Q: What does r2SCAN give for Ca5Rh19P12 (P-62m)?
A: The worst-axis ρ0λ is 73.6 ×10⁻¹⁶ Ω m².

Q: What does r2SCAN give for Ca₄PtAg (P4/mmm)?
A: The worst-axis ρ0λ is 24.4 ×10⁻¹⁶ Ω m².

Task: estimate the r2SCAN result for La2Co2Ag (Cmmm).
Answer: worst-axis ρ0λ 37.9 ×10⁻¹⁶ Ω m²

Q: What does r2SCAN give for UAsSe (P4/nmm)?
A: The worst-axis ρ0λ is 405 ×10⁻¹⁶ Ω m² and the spin polarization of the current is -83 %.

Q: What does r2SCAN give for Sc₂Mg (P-3m1)?
A: The worst-axis ρ0λ is 30.9 ×10⁻¹⁶ Ω m² and the spin polarization of the current is -53 %.

Q: What does r2SCAN give for La₃Ni₇Ru₂ (R-3m)?
A: The worst-axis ρ0λ is 41.3 ×10⁻¹⁶ Ω m².

Q: What does r2SCAN give for YVGe3 (P63/mmc)?
A: The worst-axis ρ0λ is 215 ×10⁻¹⁶ Ω m².

Q: What does r2SCAN give for Ni₄IrGa₅ (P4/mmm)?
A: The worst-axis ρ0λ is 11.1 ×10⁻¹⁶ Ω m².

Task: estimate the r2SCAN result for Mg₃Pd₂Sn₃ (Cmcm).
Answer: worst-axis ρ0λ 26.5 ×10⁻¹⁶ Ω m²

Q: What does r2SCAN+rVV10 give for Sr₆PdBi₂ (P-62m)?
A: The worst-axis ρ0λ is 423 ×10⁻¹⁶ Ω m² and the spin polarization of the current is 5 %.

Task: estimate the r2SCAN result for Sc2Rh4Pt2B (I4/mmm).
Answer: worst-axis ρ0λ 10.5 ×10⁻¹⁶ Ω m²

Q: What does r2SCAN+rVV10 give for CaInSb (Cmcm)?
A: The worst-axis ρ0λ is 470 ×10⁻¹⁶ Ω m².

Task: estimate the r2SCAN result for Y₃Ag₂Au (P-3m1).
Answer: worst-axis ρ0λ 14.3 ×10⁻¹⁶ Ω m²

Task: estimate the r2SCAN result for YSc2InC (P4/mmm).
Answer: worst-axis ρ0λ 469 ×10⁻¹⁶ Ω m²

Q: What does r2SCAN give for Ti₄V₃Cr₅ (Amm2)?
A: The worst-axis ρ0λ is 50.6 ×10⁻¹⁶ Ω m².

Q: What does r2SCAN give for CaLa₂Rh₄Ga₃ (P-4m2)?
A: The worst-axis ρ0λ is 24.4 ×10⁻¹⁶ Ω m².